Crystal & Symmetry & Functional & Remark & Result \\
\hline
film of BaTiSi3O9(0001) on Ge(111) & - & r2SCAN+rVV10 with HSE06 band edges & - & valence offset (film less substrate) -3.47 eV; conduction offset (film less substrate) 0.927 eV \\
TiNi4P2 & #136 & r2SCAN+rVV10 & - & work of adhesion to Mg(0001) by r2SCAN+rVV10 2.52 J/m²; wetting ratio with Mg(0001) by r2SCAN+rVV10 1.781 \\
PdIn/Ga2AsP(110) Schottky junction & - & r2SCAN with HSE06 band edges & this method failed a lab check: a barrier's change between two contacts on one III–V crystal; this method failed a lab check: a barrier's change between two nitrides or other such compounds on Si or Ge & electron barrier 1.15 eV; hole barrier 0.659 eV \\
YAs/CdS(0001) Schottky junction & - & r2SCAN meta-GGA & - & interface energy -0.990 J/m² \\
film of rhombohedral MoS2(0001) on MoSe2(0001) & - & r2SCAN+rVV10 with HSE06 band edges & - & valence offset (film less substrate) -0.399 eV; conduction offset (film less substrate) -0.389 eV \\
TaB(010)/CaO(100) stack, fit 2 & - & r2SCAN+rVV10 with HSE06 band edges & this method failed a lab check: a barrier's change between two metals on one substrate & electron barrier 2.51 eV; hole barrier 2.81 eV \\
P6222 TaGe2(10-11) on P63/mmc Ru(10-10), fit 4 & - & r2SCAN+rVV10 & - & work of separation 4.20 J/m²; shortest distance across 2.36 Å; contact potential -0.197 eV \\
film of Pt(100) on La2O2Se(01-11) & - & r2SCAN+rVV10 & this method failed a lab check: work of separation & work of separation 1.79 J/m² \\
film of TiN(100) on 4H SiC(10-10) & - & r2SCAN+rVV10 & - & shortest distance across 1.80 Å; interface dipole -2.09 eV \\
I41md NbAs(103) on R-3m Ba3As2O8(01-12) & - & r2SCAN+rVV10 with HSE06 band edges & this method failed a lab check: a barrier's change between two metals on one substrate & electron barrier 2.64 eV; hole barrier 3.63 eV \\
film of Ba2SnO4(001) on Ba5Ta4O15(0001) & - & r2SCAN+rVV10 & - & work of separation 0.693 J/m²; shortest distance across 2.58 Å; interface dipole 0.0334 eV \\
BL BiTeI & - & r2SCAN+rVV10 & this method failed a lab check: normal stiffness & normal stiffness 34.3 GPa/nm \\
Sn0.125Ge0.875/Ge0.9375Si0.0625 heterojunction, (001) orientation, at the in-plane lattice constant of Si0.25Ge0.75 & - & HSE06 + SOC & - & electron barrier from the first layer into the second 0.117 eV; hole barrier from the first layer into the second 0.321 eV; computed second layer's gap 0.778 eV \\
Ru(0001)/NaF(110) & - & r2SCAN+rVV10 & this method failed a lab check: a work of adhesion's change between two substrates & work of separation 0.600 J/m²; work of adhesion (at most twice the metal's surface energy) 0.604 J/m²; contact angle 144 degrees \\
film of BaSrTi2O6(110) [perovskite (100)] on RuS2(100) & - & r2SCAN+rVV10 with HSE06 band edges & - & valence offset (film less substrate) -0.467 eV; conduction offset (film less substrate) 1.09 eV \\
film of SnWO4(100) on monoclinic HfZrO4(10-2) [ferroelectric hafnia (210)], fit 4 & - & r2SCAN+rVV10 & - & work of separation 1.36 J/m²; shortest distance across 2.09 Å; interface dipole 1.14 eV \\